[r2SCAN] cubic Cu (Fm3̄m, #225), cleavage fracture on a (111) plane decorated with S_Cu substitutional defects, 1 S per 2 primitive in-plane unit cells (planar density 9.04 × 10¹⁴ cm⁻²), electrically neutral cell, fracture plane between layers 2.06 Å apart, S inside the crystal before fracture: partial charge on sulfur from Bader analysis = -0.55 e, nearest S–Cu separation = 2.242 Å, elongation along the sheet normal = 0.44 Å
[r2SCAN] zinc-blende ZnS, vacancy–hydrogen complex (Vac_S–Hᵢ), charge +1, atom: S with 4 Zn at 2.25 to 2.37 Å, 3.8 Å from the defect: ground-state q_Bader(S) = -0.93 e, Bader charge difference Δq of S (defective minus pristine crystal) = 0.01 e